Computed values

RPBE-D3//r2SCAN+rVV10 run on NMe3 adsorbed on amorphous SiO2 with 4.1 OH per nm², coverage 0.69 per nm², intact (remark: the same calculation in r2SCAN+rVV10 missed its lab check; one small patch, and a learned potential made the glass; the surface is metastable, as it has a lower form; at best metastable, as a reacted form is lower in r2SCAN+rVV10) finished: ΔE_ads (negative means binding) = -0.97 eV
r2SCAN+rVV10//PBE0-D3(BJ) run on gas-phase reaction Ru(acac)2(CO)2 → Ru(acac)(CO)2 + acac, acac: acetylacetonate (remark: not checked against measurements) finished: reaction enthalpy ΔrH at T = 298 K = 321.7 kJ/mol
PBEsol ΔSCF on r2SCAN geometries run on diamond cubic Si (Fd-3m), interstitial C next to interstitial O, charge 0, atom: C with 3 Si at 1.76 to 1.78 Å, part of the defect (remark: such values missed their lab check; one k-point can split like atoms by about 0.3 eV) finished: ΔEB(C 1s) relative to C_Si (q = 0) = -2.51 eV
r2SCAN on HSE06 geometries run on hafnium orthosilicate (I4_1/amd), hydrogen at an interstitial site adjacent to hydrogen at an interstitial site, charge -1, spin 1/2, about C2 symmetry, nucleus: H with 1 H at 1.24 Å and 1 Si at 1.58 Å, part of the defect and with the most spin, mean of 2 alike (remark: this charge is never the stable one) finished: isotropic hyperfine constant a of the ¹H nucleus = 572 MHz, electron–nuclear dipolar coupling A_dip of ¹H (A∥ = A_iso + 2A_dip) = 8.46 MHz, atomic spin population (Voronoi partitioning) = 0.321 electrons